Simulation summary

Q: What does r2SCAN+rVV10 give for CaLaAgSe₃ (Cmcm, orthorhombic)?
A: The number of 4d electrons per silver atom in filled states is 9.8, the occupied Ag 4d band center relative to the valence band maximum is -3.97 eV, the number of 5d electrons per lanthanum atom in filled states is 1.9, the number of 4f electrons per lanthanum atom in filled states is 0.2, the occupied La 4f band center relative to the valence band maximum is -1.23 eV and the number of 4p electrons per selenium atom in filled states is 4.9.

Task: estimate the DFT (r2SCAN) result for Zr₃Co₆Si₅ (Pmmn, orthorhombic).
Answer: number of 4d electrons per zirconium atom in filled states 3.2, DOS-weighted average of E − E_F over occupied Zr 4d states -2.92 eV, number of 3d electrons per cobalt atom in filled states 7.9, DOS-weighted average of E − E_F over occupied Co 3d states -2.29 eV, number of 3p electrons per silicon atom in filled states 3.0 and DOS-weighted average of E − E_F over occupied Si 3p states -4.03 eV

Task: estimate the DFT (r2SCAN) result for Ca₅Ni₉P₇ (P6̄, hexagonal).
Answer: number of 3d electrons per nickel atom in filled states 8.9, DOS-weighted average of E − E_F over occupied Ni 3d states -2.19 eV, number of 3p electrons per phosphorus atom in filled states 4.2 and DOS-weighted average of E − E_F over occupied P 3p states -4.07 eV

Task: estimate the r2SCAN+rVV10 result for MnVTe3 (P21/m).
Answer: number of 3d electrons per manganese atom in filled states 5.4, DOS-weighted average of E − E_F over occupied Mn 3d states -3.50 eV, number of 3d electrons per vanadium atom in filled states 3.9, DOS-weighted average of E − E_F over occupied V 3d states -1.61 eV, number of 5s electrons per tellurium atom in filled states 1.9 and DOS-weighted average of E − E_F over occupied Te 5s states -11.37 eV

Task: estimate the r2SCAN+rVV10 result for CmBr2F (R3m).
Answer: Cm 6d orbital occupancy per atom 1.2, center of gravity of occupied Cm 6d states relative to the valence band edge E_v -2.71 eV, Cm 5f orbital occupancy per atom 7.1, center of gravity of occupied Cm 5f states relative to the valence band edge E_v -1.70 eV, number of 4p electrons per bromine atom in filled states 5.3 and occupied Br 4p band center relative to the valence band maximum -1.31 eV

Task: estimate the DFT (r2SCAN) result for ZrNiSb (F-43m).
Answer: number of 5p electrons per antimony atom in filled states 3.7 and DOS-weighted average of E − E_F over occupied Sb 5p states -4.70 eV

Task: estimate the r2SCAN+rVV10 result for Cs₃GdO₃ (C2/m, monoclinic).
Answer: number of 5p electrons per cesium atom in filled states 5.9, occupied Cs 5p band center relative to the valence band maximum -8.02 eV, number of 5d electrons per gadolinium atom in filled states 1.5, occupied Gd 5d band center relative to the valence band maximum -1.32 eV, number of 4f electrons per gadolinium atom in filled states 7.1 and occupied Gd 4f band center relative to the valence band maximum -1.93 eV

Task: estimate the DFT (r2SCAN) result for K₃Cu₈Te₂S₄ (C2/m, monoclinic).
Answer: number of 5p electrons per tellurium atom in filled states 4.8, DOS-weighted average of E − E_F over occupied Te 5p states -3.46 eV, number of 3p electrons per sulfur atom in filled states 5.1 and DOS-weighted average of E − E_F over occupied S 3p states -3.82 eV

Q: What does r2SCAN+rVV10 give for Rb₂PrCl₅ (Pnma, orthorhombic)?
A: The number of 4p electrons per rubidium atom in filled states is 6.0, the occupied Rb 4p band center relative to the valence band maximum is -8.10 eV, the number of 5d electrons per praseodymium atom in filled states is 1.6, the number of 3p electrons per chlorine atom in filled states is 5.6 and the occupied Cl 3p band center relative to the valence band maximum is -0.96 eV.

Task: estimate the DFT (r2SCAN) result for Sc₅P₃ (P6₃/mcm, hexagonal).
Answer: number of 3d electrons per scandium atom in filled states 2.0, DOS-weighted average of E − E_F over occupied Sc 3d states -2.08 eV, number of 3p electrons per phosphorus atom in filled states 4.0 and DOS-weighted average of E − E_F over occupied P 3p states -3.84 eV

Q: What does DFT (r2SCAN) give for Pd₂Ag₈Au (C2/m, monoclinic)?
A: The number of 4d electrons per palladium atom in filled states is 9.5, the DOS-weighted average of E − E_F over occupied Pd 4d states is -2.13 eV, the number of 4d electrons per silver atom in filled states is 9.9, the DOS-weighted average of E − E_F over occupied Ag 4d states is -4.64 eV, the number of 5d electrons per gold atom in filled states is 9.8 and the DOS-weighted average of E − E_F over occupied Au 5d states is -4.36 eV.

Task: estimate the DFT (r2SCAN) result for LaMg₂Pd₂Sn₂ (R3̄m, rhombohedral).
Answer: number of 5d electrons per lanthanum atom in filled states 2.1, DOS-weighted average of E − E_F over occupied La 5d states -2.02 eV, number of 4f electrons per lanthanum atom in filled states 0.1, DOS-weighted average of E − E_F over occupied La 4f states -1.25 eV, number of 4d electrons per palladium atom in filled states 9.5 and DOS-weighted average of E − E_F over occupied Pd 4d states -2.98 eV

Q: What does r2SCAN+rVV10 give for C28H20N2O4 (P-1)?
A: The number of 2p electrons per carbon atom in filled states is 2.7, the occupied C 2p band center relative to the valence band maximum is -4.96 eV, the number of 1s electrons per hydrogen atom in filled states is 0.7, the occupied H 1s band center relative to the valence band maximum is -5.89 eV, the number of 2p electrons per oxygen atom in filled states is 4.4 and the occupied O 2p band center relative to the valence band maximum is -4.43 eV.

Task: estimate the DFT (r2SCAN) result for Hf6BSb2 (P-62m).
Answer: number of 5d electrons per hafnium atom in filled states 3.1, DOS-weighted average of E − E_F over occupied Hf 5d states -2.22 eV, number of 2p electrons per boron atom in filled states 2.6, DOS-weighted average of E − E_F over occupied B 2p states -2.90 eV, number of 5s electrons per antimony atom in filled states 1.4 and DOS-weighted average of E − E_F over occupied Sb 5s states -10.86 eV

Q: What does DFT (r2SCAN) give for YPbH (P6̄m2, hexagonal)?
A: The number of 1s electrons per hydrogen atom in filled states is 1.2 and the DOS-weighted average of E − E_F over occupied H 1s states is -4.95 eV.

Task: estimate the DFT (r2SCAN) result for Y₅AlGe₂ (I4/mcm, tetragonal).
Answer: number of 4d electrons per yttrium atom in filled states 2.0, DOS-weighted average of E − E_F over occupied Y 4d states -1.79 eV, number of 3p electrons per aluminum atom in filled states 2.8, DOS-weighted average of E − E_F over occupied Al 3p states -1.41 eV, number of 4s electrons per germanium atom in filled states 1.3 and DOS-weighted average of E − E_F over occupied Ge 4s states -8.53 eV

Q: What does DFT (r2SCAN) give for Ba₃InSn₂O₉ (P3̄m1, trigonal)?
A: The number of 5s electrons per tin atom in filled states is 0.6, the DOS-weighted average of E − E_F over occupied Sn 5s states is -6.32 eV, the number of 5p electrons per tin atom in filled states is 0.9, the DOS-weighted average of E − E_F over occupied Sn 5p states is -3.57 eV, the number of 2p electrons per oxygen atom in filled states is 5.1 and the DOS-weighted average of E − E_F over occupied O 2p states is -1.52 eV.

Task: estimate the r2SCAN+rVV10 result for NH₄La(C₂O₄)(SO₄)·H₂O (P2₁/c, monoclinic).
Answer: number of 2p electrons per oxygen atom in filled states 4.8 and occupied O 2p band center relative to the valence band maximum -2.86 eV

Task: estimate the r2SCAN+U result for Cu₃SnO₄ (I4̄2m, tetragonal).
Answer: number of 3d electrons per copper atom in filled states 9.6, DOS-weighted average of E − E_F over occupied Cu 3d states -2.17 eV, number of 5s electrons per tin atom in filled states 0.7, DOS-weighted average of E − E_F over occupied Sn 5s states -7.89 eV, number of 5p electrons per tin atom in filled states 1.0 and DOS-weighted average of E − E_F over occupied Sn 5p states -5.47 eV

Task: estimate the r2SCAN+rVV10 result for Sc₃BiSb₂ (C2/c, monoclinic).
Answer: number of 5s electrons per antimony atom in filled states 1.6, DOS-weighted average of E − E_F over occupied Sb 5s states -9.44 eV, number of 5p electrons per antimony atom in filled states 4.0 and DOS-weighted average of E − E_F over occupied Sb 5p states -2.60 eV

Q: What does DFT (r2SCAN) give for Ni₂InGe (P2₁/m, monoclinic)?
A: The number of 4s electrons per germanium atom in filled states is 1.5, the DOS-weighted average of E − E_F over occupied Ge 4s states is -8.97 eV, the number of 4p electrons per germanium atom in filled states is 2.9 and the DOS-weighted average of E − E_F over occupied Ge 4p states is -3.88 eV.

Task: estimate the r2SCAN+rVV10 result for InGaSe₃ (C2/m, monoclinic).
Answer: number of 4p electrons per selenium atom in filled states 4.4 and occupied Se 4p band center relative to the valence band maximum -2.59 eV

Q: What does DFT (r2SCAN) give for SrGa₃Al₄ (P4/mmm, tetragonal)?
A: The number of 4s electrons per gallium atom in filled states is 1.0, the DOS-weighted average of E − E_F over occupied Ga 4s states is -7.33 eV, the number of 4p electrons per gallium atom in filled states is 2.6, the DOS-weighted average of E − E_F over occupied Ga 4p states is -3.53 eV, the number of 3p electrons per aluminum atom in filled states is 2.0 and the DOS-weighted average of E − E_F over occupied Al 3p states is -4.15 eV.

Task: estimate the r2SCAN+U result for CoTi₃V₂(PO₄)₆ (P1, triclinic).
Answer: number of 3d electrons per cobalt atom in filled states 7.2, occupied Co 3d band center relative to the valence band maximum -3.00 eV, number of 3d electrons per titanium atom in filled states 1.9, occupied Ti 3d band center relative to the valence band maximum -6.16 eV, number of 3d electrons per vanadium atom in filled states 3.4 and occupied V 3d band center relative to the valence band maximum -0.86 eV